1. ScAl<sub>3</sub> (Pm-3m), zinc diffusion by exchange with a vacancy, on the Al sublattice, in a pair with one Al vacancy: PBEsol on r²SCAN geometries (remark: not checked against measurements) solute–vacancy binding energy (positive = attractive) -0.04 eV
2. the gas-phase dissociative ionization e⁻ + GeMe3(O2CH) → GeMe3⁺ + O2CH + 2 e⁻: PBE0-D3(BJ)//ωB97X-D3(BJ) (remark: not checked against measurements) minimum energy thermochemically required for the reaction at 0 K 10.63 eV
3. 4H-SiC (P6<sub>3</sub>mc), oxygen at an interstitial site complexed with the carbon self-interstitial (O<sub>i</sub>–C<sub>i</sub>), 4H polytype, charge -1, spin 1/2, about Cs symmetry, nucleus: C with 4 Si at 1.83 to 1.94 Å, 3.13 Å from the atom with the most spin, mean of 2 alike: r²SCAN on HSE06 geometries net spin within the atom's Voronoi cell 0.024 electrons
4. monoclinic HfO<sub>2</sub>, iron at an interstitial site (Fe<sub>i</sub>), charge 0, spin 1, about C1 symmetry, nucleus: O with 1 Fe at 2.04 Å and 4 Hf at 2.16 to 2.32 Å, 2.04 Å from the atom with the most spin: DD-PBE0 on HSE06 geometries isotropic hyperfine parameter a for ¹⁷O -10.3 MHz, uniaxial hyperfine constant b of the oxygen-17 nucleus (A∥ = a + 2b) -0.85 MHz, eQV_zz/h at the ¹⁷O nucleus -2.09 MHz, net spin within the atom's Voronoi cell -0.003 electrons
5. CH3CH(CH3)NC(CH3)NC(CH3)CH3 adsorbed on Al/Ni-terminated NiAl(110): RPBE//rev-vdW-DF2 (remark: the same calculation in rev-vdW-DF2 missed its lab check) adsorption energy E<sub>ads</sub> (negative = bound) 0.37 eV, ΔE<sub>form</sub> with CH<sub>4</sub>, NH<sub>3</sub> and H<sub>2</sub> gases as the energy reference 9.69 eV
6. gas-phase dissociation Nb(NtBu) → Nb + NtBu: B2GP-PLYP-D3(BJ)//ωB97X-D3(BJ) (remark: not checked against measurements) D_0 5.59 eV
7. elementary step Al(acac)(CH<sub>3</sub>CH(CH<sub>2</sub>)CH<sub>3</sub>)2* → Al(CH<sub>3</sub>CH(CH<sub>2</sub>)CH<sub>3</sub>)2* + acac* over RhAl(110) with mixed Al/Rh termination, acac: acetylacetonate: RPBE//rev-vdW-DF2 (remark: the barrier may be too low, as DFT didn't follow the whole path; DFT didn't follow the whole path; the reactant is unbound in this method, so this means little) E<sub>a</sub> from the adsorbed reactant 0.45 eV
8. orthorhombic CuS (Cmcm), r2SCAN structure, axes a < b < c: HSE ballistic conductance per unit area across the (111) plane 0.410 ×10¹⁵ S/m²
9. HCO adsorbed on the Si-terminated (112) surface of tetragonal WSi<sub>2</sub>: rev-vdW-DF2 adsorbate net charge from Bader charge analysis -1.93 e, adsorbate-induced work function change, one adsorbate per 1.24 nm² -0.06 eV, ω<sub>max</sub> of the adsorbate (harmonic) 2922 cm^-1
10. rock-salt TaC (Fm-3m), diffusion of the O<sub>C</sub>-Vac<sub>C</sub> complex, path: the lowest for long-range travel: GGA-PBEsol (remark: not checked against measurements) lowest principal value of the migration dipole tensor, P<sub>saddle</sub> − ⟨P<sub>ground</sub>⟩ with the ground state averaged over its orientations (positive when it dilates the lattice) 2.5 eV, intermediate principal value of the saddle-point elastic dipole tensor relative to the orientation-averaged ground state (positive = expansive) 11.7 eV, largest principal value of the saddle-point elastic dipole tensor relative to the orientationally averaged ground-state dipole tensor (positive for lattice expansion) 21.5 eV
11. AlCo (Pm-3m), B bound to the Co vacancy, 8 Al and 6 Co around B, counting Co vacancy formation relative to pure Co, B chemical potential set by its α-rhombohedral phase: r²SCAN (remark: not checked against measurements; run without spin, though r2SCAN would give the crystal moments) solution energy E<sub>sol</sub> excluding zero-point energy 3.02 eV
12. amorphous indium gallium oxide with an atomic In:Ga ratio of 1:1, O atom (bonded to 2 In and 1 Ga; 2.93 Å from the defect) at an O vacancy holding two H (charge 0; as two H on metals; the missing O was bonded to 1 In and 2 Ga; nearest metals Ga at 1.9 Å, Ga at 2.0 Å, In at 2.2 Å, In at 3.5 Å and Ga at 3.7 Å): r²SCAN (remark: not checked against measurements; a learned potential made the glass; with the core hole its sign may differ) initial-state ΔBE(O 1s) vs. the O mean in the defect-free film 0.06 eV, initial-state oxygen 1s core-electron binding energy minus that of the same atom without the defect 0.02 eV
13. silicon–hydrogen bond hydrolysis in SiF<sub>3</sub>-H by liquid water, in neat water with 3 additional explicit waters, associative route: ωB97M-V/SMD//B3LYP-D4 (remark: this method missed its lab check; the change with temperature is unreliable) largest free energy barrier at 80 °C measured from the reactants or any preceding minimum 72.7 kJ mol⁻¹, log10 of the pseudo-first-order Eyring rate constant per bond in s⁻¹ at 80 °C in pure water 2.1, largest free energy barrier at 160 °C measured from the reactants or any preceding minimum 85.1 kJ mol⁻¹, log10 of the pseudo-first-order Eyring rate constant per bond in s⁻¹ at 160 °C in pure water 2.7
14. tetragonal (P42/nmc) ZrO2 with Sc on 6.25% of the cation sites and compensating vacancies on 1.56% of the O sites, clamped to the polar phase's (111) plane at +2% biaxial strain, in its own lowest orientation, one quasi-random Zr30Sc2O63 cell: r²SCAN (remark: the same calculation in r2SCAN+rVV10 missed its lab check; the tetragonal cell is distorted, and is tetragonal only on average) mean static relative permittivity at constant strain 33.9, static permittivity normal to the film at fixed strain, with its fourfold axis at about 55° to the film's normal 27.6, smallest eigenvalue of the static ε<sub>r</sub> tensor at zero strain change 19.8, second-largest principal static permittivity at constant strain 33.0, highest principal component of the static clamped-strain permittivity 48.9
15. InP (F-43m) with S on 6.25% of the P sites (1.2×10²¹ cm⁻³), periodic array of neutral dopants, at the undoped r2SCAN+rVV10 lattice, no spin-orbit coupling: HSE06 on r²SCAN geometries (remark: this method missed its lab check) computed energy gap change of the dopant-free host with an equal number of excess electrons in a homogeneous neutralizing background -0.054 eV
16. dissociation of CH<sub>2</sub>NH* into CHNH* and H* on the Si-terminated HfSi(210) surface (lattice parameters b < c < a): harmonic transition-state theory on rev-vdW-DF2 (remark: this method missed its lab check on barriers) decadic logarithm of the forward rate coefficient in s⁻¹ at 200 °C 7.4, decadic logarithm of the forward rate coefficient in s⁻¹ at 300 °C 8.4, decadic logarithm of the forward rate coefficient in s⁻¹ at 400 °C 9.1, log10 of the site-normalized backward rate constant in s⁻¹ at unit coverages, 300 °C 9.0, common logarithm of the reaction probability per molecule striking the surface from the gas at 300 °C 0.0
17. electron-attachment-induced dissociation of gaseous InF<sub>3</sub>(thf) into F and a loose complex of fragments with overall formula InF<sub>2</sub>(thf)⁻, thf: tetrahydrofuran: r²SCAN-D4//ωB97X-D3(BJ) (remark: not checked against measurements) minimum energy thermochemically required for the reaction at 0 K 2.12 eV
18. amorphous indium gallium oxide with an atomic In:Ga ratio of 2:1, O atom (of a hydroxyl; neighbours In at 2.17 Å (which has 6 O), In at 2.19 Å (6 O), In at 2.24 Å (6 O); H at 1.013 Å; 1.01 Å from the defect) at interstitial H (charge +1; as a hydroxyl; nearest metals In at 2.4 Å, In at 2.6 Å, In at 2.7 Å, In at 2.7 Å and Ga at 2.9 Å): r²SCAN (remark: not checked against measurements; a learned potential made the glass; without the cell's charged background, about 0.2 eV higher per unit of positive charge; with the core hole its sign may differ) initial-state ΔBE(O 1s) vs. the O mean in the defect-free film 0.78 eV, initial-state oxygen 1s core-electron binding energy minus that of the same atom without the defect 1.59 eV
19. ferroelectric t-BaTiO<sub>3</sub>(001) (P4mm) between (001)-oriented chromium plates with no voltage across them, 17 cation-containing layers, TiO<sub>2</sub> facing the electrodes, body-centred cubic Cr strained into registry with the film, atomically abrupt, monodomain: HSE06 band edges on the r²SCAN+rVV10 line-up (remark: this method missed its lab check; sensitive to spin; carriers spilled into the film in r2SCAN+rVV10, so barriers and fields reflect a pinned band edge, not the interface) conduction-band offset from the electrode Fermi level (P away from the interface) 0.94 eV, electron Schottky barrier height with polarization pointing toward the interface 0.30 eV, φ<sub>Bp</sub> at the interface where P points from the electrode into the film 2.38 eV, hole injection barrier at the electrode to which the polarization points 3.02 eV
20. amorphous InGaZnO<sub>4</sub> generated with a cooling rate of 3 K/ps, O atom (bonded to 2 In and 1 Zn; 3.65 Å from the defect) at an O vacancy holding one H (charge +1; as H on metal; the missing O was bonded to 2 In and 1 Zn; nearest metals Zn at 2.1 Å, In at 2.1 Å, In at 2.1 Å, Ga at 3.0 Å and Zn at 3.5 Å): LAK on r²SCAN geometries (remark: such values missed their lab check; a learned potential made the glass; the sign means little, as η is near 1) oxygen-17 quadrupolar coupling C_Q -4.56 MHz
21. unmodified ruthenium (0001), ordered monolayer of the amine C6H7N (R-NH2 → RNH2*, R = phenyl): rev-vdW-DF2 (remark: this kind of calculation missed its lab check; at one density or more, not every molecule is bonded to the surface) most favourable monolayer density in terms of energy per molecule (of 3.17, 3.97 and 4.54) 3.17 molecules/nm²
22. one H2 molecule on free-standing monolayer 1H-WSe2 with one Se vacancy in the upper face, dissociated and chemisorbed: HSE06-D3(BJ) on r²SCAN+rVV10 geometries (remark: one such state, which may not be the lowest) computed zone-center energy gap in a periodic sheet of 80 atoms 1.54 eV
23. V_O near the a-HfO<sub>2</sub>/1L-MoS<sub>2</sub> interface, 4.2 Å from interface 1 in a-HfO<sub>2</sub>, coordinated by 3 Hf: r²SCAN+rVV10 (remark: one site in one model; one charge is only metastable; the same calculation in HSE06 missed its lab check) Fermi level at the +1/0 charge-state crossover, relative to the monolayer MoS<sub>2</sub> VBM 2.34 eV
24. AlH3(NMe3) adsorbed on α-cristobalite SiO2(101) with 4.9 single silanols per nm², non-dissociative adsorption, θ = 0.61 nm⁻²: r²SCAN+rVV10 shortest intermolecular-type (nonbonded) H···H distance, adsorbed species to surface 1.61 Å, largest Δd(Al-N) on adsorption -0.045 Å, largest Δd(Al-H) on adsorption 0.016 Å
25. gaseous 1,1-dimethylhydrazine (Me2NNH2), N atom (bonded to 2 H and N), gas phase, single molecule: PBEsol ΔSCF on r²SCAN+rVV10 geometries N 1s CEBE (vs. vacuum, calibrated to one measured line) 405.56 eV, N 1s binding energy shift relative to N bonded to 3 H in gas-phase NH<sub>3</sub> 0.04 eV
26. amorphous mixed oxide of indium, gallium and zinc in the atomic proportions 3:1:2, Ga atom (bonded to 4 O; 3.04 Å from the defect) at an O vacancy holding two H (charge +2; as one H on metal and a hydroxyl; the missing O was bonded to 2 In and 1 Ga; nearest metals Ga at 1.8 Å, In at 2.2 Å, In at 2.4 Å, Ga at 3.4 Å and Zn at 3.5 Å): r²SCAN (remark: such values missed their lab check; a learned potential made the glass) ⁷¹Ga C_Q -17.1 MHz, EFG asymmetry parameter η 0.64
27. gas-phase reaction ScI → Sc + I: a collision-limit estimate on CCSD(T)//PBE0-D3(BJ) (remark: not checked against measurements; a ground state's spin is unsure; the program warned about an electronic state) maximum possible log10 k∞ at 200 °C, k∞ in s⁻¹ -16.5, maximum possible log10 k∞ at 300 °C, k∞ in s⁻¹ -11.0, maximum possible log10 k∞ at 400 °C, k∞ in s⁻¹ -7.1
28. beta-Si3N4 (P63/m), Mg on Si's site next to a vacancy of N, charge -2, spin 1/2, on the N site with 3 Si at a mean 1.73 Å, about Cs symmetry, nucleus: Si with 3 N at 1.78 Å, with the most spin: DD-PBE0 on HSE06 geometries net spin within the atom's Voronoi cell 0.297 electrons
29. aqueous [Co(C4H2O4)(H2O)5], octahedral, quartet, ligand bound by 1 carboxyl O; ligand, in any protonation state: maleate: ωB97M-V/SMD//B3LYP-D4 with no outer waters Wiberg index of the cobalt–carboxyl oxygen bond 0.20, smallest Co–O(water) Wiberg bond index (WBI) 0.15, Co–H₂O Wiberg bond order (highest value) 0.16
30. tetragonal perovskite TiPbO<sub>3</sub>, fluorine dopant on an oxygen site (F<sub>O</sub>), substitutional site 1b, coordination number 1 with Ti ligands, mean bond length at the site 1.76 Å: r²SCAN with HSE06 band edges + a polaron self-interaction correction (remark: such peaks were too low in GaN; this method missed its lab check on levels) peak emission energy E<sub>em</sub> for hole capture at charge 0 (if radiative) 1.75 eV
31. elementary step CHCO* + * → CHC* + O* on Co(0001): RPBE//rev-vdW-DF2 (remark: not checked against measurements) reaction energy at infinite separation of the adsorbed species -0.21 eV
32. gas-phase reaction IrCp(chd) → IrCp + chd, chd: 1,3-cyclohexadiene: a collision-limit estimate on ωB97M-V//PBE0-D3(BJ) (remark: not checked against measurements) maximum possible log10 k∞ at 200 °C, k∞ in s⁻¹ -29.3, maximum possible log10 k∞ at 300 °C, k∞ in s⁻¹ -20.5, maximum possible log10 k∞ at 400 °C, k∞ in s⁻¹ -14.4